Calculated properties

formula; symmetry; case; method; remark; result; expt.
ordered Cs0.75Na0.25Se; Immm; -; HSE; -; "mass per unit volume 3.795 g cm⁻³; average distance from each atom to its closest neighbor 2.947 Å; lattice constant a 5.570 Å; b-axis length 6.039 Å; lattice parameter c 19.19 Å; average distance from the Se site to its 2 nearest neighbors 2.658 Å"; -
CaZrTi2O7; C2; -; r2SCAN-L; -; formation enthalpy -3.37 eV per atom; CaZrTi2O7 (zirconolite, C2/c): formation enthalpy = -3713.8 kJ/mol (298.15 K, oxide melt solution calorimetry)
CuAlOSe; P4/nmm; under 2 GPa pressure; HSE03; -; N(E) within ~0.2 eV of E_F 0.133 states/eV per atom; -
ScTi2Cr3; P4/mmm; -; SevenNet-l3i5 (machine-learned potential); not the ground state; "shear modulus (VRH average) 11.50 GPa; Hill Young's modulus E_H 33.60 GPa; single-crystal elastic constant C11 203.7 GPa; single-crystal elastic constant C12 115.8 GPa; single-crystal elastic constant C13 116.6 GPa; single-crystal elastic constant C33 188.5 GPa"; -
CuPN2; I-42d; +0.8% biaxial strain in the (100) plane; vdW-DF-cx; -; volume 9.8 Å3/atom; -
In4BAs3Sb2; Cm; under biaxial strain of +2% in the (001) plane, other dimensions fixed; SG4; -; "ΔE vs. the undeformed cell 8.258 meV per atom; ⟨σ_∥⟩ (tension positive) 2.415 GPa"; -
double perovskite Ba2CdReO6; -; -; AM05; -; "N(E) within ~0.2 eV of E_F 0.523 states/eV per atom; spin polarization near the Fermi level 75.37 %; highest spin moment of any atom 0.712 μB"; -
MgPb4SSe4; I4/m; at 6 GPa; PET-MAD-S 1.6 (machine-learned potential); -; volume 24.8 Å3/atom; -
PtCoNi2B4; Pm; -; WC; doubtful: it includes the strain energy of another functional's geometry; formation enthalpy -0.20 eV per atom; -
Hf4MoSi3C8; P3m1; -; PET-OMat-S (machine-learned potential); -; volume 13.6 Å3/atom; -
TaNb2W4Ru; R-3m; -; GGA-PBEsol; -; "single-crystal elastic constant C33 433.4 GPa; single-crystal elastic constant C44 121.9 GPa; polycrystalline Poisson's ratio ν (Hill average) 0.312; longitudinal sound velocity v_l (polycrystalline) 5.224 km/s; v_t (polycrystal) 2.730 km/s; θ_D from elastic constants 360.6 K"; -
MgLaPd4In2; R-3m; -; r²SCAN; -; N(E) within ~0.2 eV of E_F 0.437 states/eV per atom; -
Ba3FeSn2O9; P-3m1; under 5 GPa pressure; MACE-MPA-0 (machine-learned potential); -; volume 13.7 Å3/atom; -
Na2FeSnS4; Fmm2; -; rSCAN; -; magnetic moment per atom 0.00 μB per atom; -
SnGe5Se5Te; P2/m; -; AM05; -; "R(589 nm) 75.55 %; n at 589 nm 3.779; absorption index k at 589 nm 6.243; n at 193 nm 1.389; absorption index k at 193 nm 1.629"; -
CsCr5Se8; C2/m; under 0.5 GPa pressure; GGA-PBEsol; -; volume 21.0 Å3/atom; -